Calculated properties

crystal & space group & system & method & remark & result \\
\hline
Q³ α-cristobalite SiO2(101) surface (4.9 SiOH nm⁻²) & - & band of the symmetric N-C stretch of CH3 bonded to N (mixed with the rock of CH3 bonded to N; Si-N stretch of N bonded to two C and Si; the higher in wavenumber of 2 such; one mode per cell) at the reacting site after the step O-SiMe3* + SiH(NMe2)3 → O-SiH(NMe2)2* + SiMe3(NMe2) (earlier: SiMe3(NMe2) binds at O-H and loses NMe2 as HNMe2), 1.6 nm² per periodic cell & GGA-PBEsol & such values missed their lab check in r2SCAN+rVV10; the product may have lower forms & ν̃_harm 1000 1/cm \\
Si (001) (2×1 phase, H-capped elsewhere) & - & band of the rock of GeH3 bonded to Sn (2 modes per cell) at the reacting site after the step Ge2H6(g) → GeH3* + GeH3* (at the two atoms of one dimer (bare Si and bare Sn)), 2.4 nm² per periodic cell & GGA-PBEsol & the product may have lower forms & mean harmonic wavenumber weighted by IR intensity 417 1/cm \\
monoclinic HfO2 & P21/c & Nb on Hf's site next to Si on Hf's site, charge 0, C1 symmetry, local vibrational mode: the highest of 2, mainly a stretch of O-Si & HSE06 at r²SCAN's lattice & its lab check passed, but had no case like this & ν_harm 944 1/cm \\
hydroxylated α-Al2O3(0001) with a bridging OH density of 15.3 nm⁻² & - & band of the skeletal bend at C bonded to O and Ru (mixed with the skeletal bend at Ru bonded to six C and O; the lower in wavenumber of 2 such; one mode per cell) at the reacting site after the step Ru(chd)(CO)3 → Ru(chd)(CO)2* + CO (chd = 1,3-cyclohexadiene), 1.4 nm² per periodic cell & r²SCAN+rVV10 & such values missed their lab check in r2SCAN+rVV10; the product may have lower forms; less sure, as it couples to atoms that were held & ν̃_harm 439 1/cm \\
2H-tungsten diselenide & - & phosphorus-molybdenum pair (P_Se–Mo_W), 2H polytype, at the measured lattice, charge -1, Cs symmetry, local vibrational mode: the 2nd highest of 4 & RPBE & - & ν_harm 334 1/cm \\
(0001) surface of β-Si3N4 bearing 6.0 NH2 and 6.0 NH per square nanometer & - & band of the N-H stretch of weakly hydrogen-bonded NH bonded to two Si (the higher in wavenumber of 2 such; one mode per cell) at the reacting site before the step N-HfCl3* + NH3 → N-HfCl2(NH2)* + HCl (earlier: HfCl4 binds at N-H and loses Cl as HCl), 1.5 nm² per periodic cell & r²SCAN+rVV10 & such values missed their lab check in r2SCAN+rVV10 & ν̃_harm 3493 1/cm; ν̃_harm with H replaced by ²H 2553 1/cm \\
4H-silicon carbide & - & vanadium at the silicon position paired with magnesium at the silicon position, 4H polytype, charge -2, C1 symmetry, local vibrational mode: the 2nd highest of 4, mostly of atoms other than the defect's Mg, in a phonon gap & PBEsol at r²SCAN's lattice & its lab check passed, but had no case like this & ν_harm 687 1/cm \\
cubic yttrium(III) oxide & Ia-3 & nitrogen-germanium pair (N_O–Ge_Y), charge +1, C1 symmetry, local vibrational mode: the 3rd highest of 4 & HSE06 at r²SCAN's lattice & its lab check passed, but had no case like this; may lie within the host's longitudinal optical band & ν_harm 639 1/cm \\